Simulation summary

pair of neutral Ne and Y atoms in vacuum, ΔE = E_pair − ΣE_atom, lowest electronic state identified | scalar-relativistic MP2 (remark: not checked against measurements) | interaction energy (0.7 Å apart): 273.5 eV | interaction energy (0.8 Å apart): 164.1 eV | interaction energy (1.1 Å apart): 46.17 eV | interaction energy (1.2 Å apart): 31.30 eV | interaction energy (1.3 Å apart): 21.08 eV | interaction energy (1.4 Å apart): 14.08 eV
an O vacancy near the interface of monoclinic HfO2(001) on amorphous SiO2, 2.2 Å into the amorphous SiO2 from interface 1, total charge +1, reaction: among the atoms of Si-H-Si, a step that breaks Hf-O, Hf-O, Si-O, Si-O and Si-H and forms Si-Si and O-H | HSE06 (remark: one path at one site in one model; may include a change elsewhere in the stack; the products have a lower arrangement; not checked against measurements) | reaction energy (final less initial state): 2.23 eV
Al/Sc-terminated Al3Sc(111) with N in a subsurface interstitial position, 1.1 N/nm², most stable site at depth ≤ 2.15 Å | rev-vdW-DF2 | vibrational frequency of N in the fixed host (lowest of three modes): 350 cm⁻¹ | vibrational frequency of N in the fixed host (middle of three modes): 384 cm⁻¹ | vibrational frequency of N in the fixed host (highest of three modes): 524 cm⁻¹
the reaction RuCl2(CO)3* → RuCl2(CO)2* + CO* on Ru(0001) | rev-vdW-DF2 (remark: it probably has a faster way to split; further bonds break past the saddle) | Ru-C distance in the transition state (breaking bond): 3.13 Å | magnitude of the transition state's imaginary frequency (rigid slab): 44 cm-1 | net Bader charge on the adsorbate in the transition state: -1.13 e | zero-point correction to the forward barrier: -0.01 eV
oxygen vacancy near the a-HfO2/a-In3GaZn2O8 interface, 2.9 Å into the amorphous In3GaZn2O8 from interface 1, total charge 0, reaction: the O vacancy + H2 → 2 H on its cations | HISS (remark: one path at one site in one model; not checked against measurements) | reverse barrier: 1.43 eV
amorphous ternary oxide containing gallium and zinc in a mole ratio of 1 to 2, Zn atom (bonded to 4 O at 1.91 to 2.00 Å), defect-free, melt-quenched sample 2 | r2SCAN (remark: such values missed their lab check; a learned potential made the glass) | quadrupole coupling C_Q of ⁶⁷Zn: -16.6 MHz | field-gradient asymmetry η: 0.62
the gas-phase protolysis Al(CH3)3 + N2H4 → Al(NH2NH)(CH3)2 + CH4 | CCSD(T)//ωB97X-D3(BJ) | reaction enthalpy at 298 K: -105.8 kJ/mol
H-covered Ge(111), reaction PH3(g) + H* → PH2* + H2(g) (exchange with a surface group; the two bonds swap partners) at a surface Ge atom, 1.25 nm² cell | RPBE//r2SCAN+rVV10 (remark: not checked against measurements) | adsorption energy before reaction (negative if bound): 0.13 eV | reaction energy (from the separated reactants to the separated products): -0.11 eV | reaction energy (from the separated reactants to the adsorbed products, before desorption): -0.09 eV | desorption energy of the gaseous product: -0.02 eV